* CaLaRu2Sn2 in No. 99, (001) in-plane biaxial strain of +3%: HSE12s cell volume per atom 25.4 Å³/atom
* MgZnSe2 in P3m1, at 1.5 GPa: r2SCAN cell volume per atom 23.9 Å³/atom